Computed values

gas-phase DEA channel As(NH2)3 + e⁻ → As(NH2)2 + NH2⁻; PBE0-D3(BJ)//ωB97X-D3(BJ) (remark: not checked against measurements); thermochemical threshold energy at 0 K 2.36 eV
gas-phase DEA channel RuF2(NH2) + e⁻ → RuF2 + NH2⁻; PBE0-D3(BJ)//ωB97X-D3(BJ) (remark: not checked against measurements; a ground state's spin is unsure); thermochemical threshold energy at 0 K 1.53 eV
the gas-phase dissociative ionization e⁻ + HtBu-amd → (CH3)3CNHC(CH2)NC(CH3)3⁺ (rearranged) + H + 2 e⁻, parent molecule: N,N'-di-tert-butylacetamidine; B2GP-PLYP-D3(BJ)//ωB97X-D3(BJ) (remark: this method's mean absolute error is over its lab check's limit); thermochemical threshold energy at 0 K 9.79 eV
dissociative electron attachment to gas-phase NbCl5 yielding NbCl4⁻ + Cl; PBE0-D3(BJ)//ωB97X-D3(BJ) (remark: not checked against measurements); thermochemical threshold energy at 0 K 0.34 eV
gas-phase DEA channel Ta(SH)2 + e⁻ → Ta(SH) + SH⁻; PBE0-D3(BJ)//ωB97X-D3(BJ) (remark: not checked against measurements; a ground state's spin is unsure); thermochemical threshold energy at 0 K 1.80 eV
the gas-phase dissociative electron attachment e⁻ + nBuOH → CH3CH2CH2CH2O⁻ + H, parent molecule: 1-butanol; r2SCAN-D4//ωB97X-D3(BJ) (remark: not checked against measurements); thermochemical threshold energy at 0 K 2.52 eV
gas-phase DI channel e⁻ + ZrHF → 2e⁻ + ZrH⁺ + F; ωB97M-V//ωB97X-D3(BJ) (remark: not checked against measurements); thermochemical threshold energy at 0 K 13.22 eV
gas-phase dissociative ionization e⁻ + tBu-dad → (CH3)3CNCHCHN⁺ (as loosely held pieces) + tBu + 2 e⁻, parent molecule: 1,4-di-tert-butyl-1,4-diazabutadiene; B2GP-PLYP-D3(BJ)//ωB97X-D3(BJ) (remark: this method's mean absolute error is over its lab check's limit); thermochemical threshold energy at 0 K 8.87 eV
gas-phase dissociative electron attachment e⁻ + SnH2Ph → SnHPh⁻ + H; B2GP-PLYP-D3(BJ)//ωB97X-D3(BJ) (remark: not checked against measurements); thermochemical threshold energy at 0 K 0.64 eV
gas-phase DEA channel GeH2(NH2)2 + e⁻ → GeH2(NH2) + NH2⁻; r2SCAN-D4//ωB97X-D3(BJ) (remark: not checked against measurements); thermochemical threshold energy at 0 K 2.79 eV
gas-phase dissociative electron attachment e⁻ + ZrCl(OMe) → ZrCl⁻ + OCH3; r2SCAN-D4//ωB97X-D3(BJ) (remark: not checked against measurements; a ground state's spin is unsure); thermochemical threshold energy at 0 K 4.09 eV
gas-phase ion-pair formation e⁻ + ZnEtCl → ZnEt⁺ + Cl⁻ + e⁻; r2SCAN-D4//ωB97X-D3(BJ) (remark: not checked against measurements); thermochemical threshold energy at 0 K 8.13 eV
gas-phase ion-pair formation e⁻ + Ge(SiMe3)Cl3 → GeCl3⁻ + SiMe3⁺ + e⁻; ωB97M-V//ωB97X-D3(BJ) (remark: not checked against measurements); thermochemical threshold energy at 0 K 5.62 eV
gas-phase DI channel e⁻ + RuF3 → 2e⁻ + RuF2⁺ + F; PBE0-D3(BJ)//ωB97X-D3(BJ) (remark: not checked against measurements); thermochemical threshold energy at 0 K 13.48 eV
the gas-phase dissociative ionization e⁻ + iBu → Me2C=CH2⁺ + H + 2 e⁻, parent molecule: isobutyl radical; PBE0-D3(BJ)//ωB97X-D3(BJ) (remark: not checked against measurements); thermochemical threshold energy at 0 K 10.17 eV
dissociative electron ionisation of an isolated Cr(CO)5 molecule into Cr(CO)4⁺, neutral CO and 2 outgoing electrons; ωB97M-V//ωB97X-D3(BJ) (remark: far from the other functionals; a ground state's spin is unsure); thermochemical threshold energy at 0 K 7.79 eV